Simulation summary

HSE run on Pd₄Ag₃Sn₂ (C2/m, monoclinic) finished: computed band gap = 0.0 eV